First-principles data

| compound | space group | case | theory | result |
|---|---|---|---|---|
| TiGeO<sub>4</sub> | #12 | (110) surface, thickness t = 7.0 Å | HISS | electron affinity 4.08 eV |
| BiAgCa | #36 | cadmium atom occupying a silver lattice site (Cd<sub>Ag</sub>), sublattice concentration 1/8 | HSE06 | theoretical gap between filled and empty levels 0.000 eV |
| Al<sub>5</sub>CoIr<sub>4</sub> | #123 | (110) surface, thickness t = 6.3 Å | PET-OMat-S (machine-learned potential) | surface energy 1.95 J/m2 |
| IrPS<sub>3</sub>Se | #12 | nanosheet, 2-layer stack | r²SCAN+D3(BJ) | electron affinity 4.24 eV |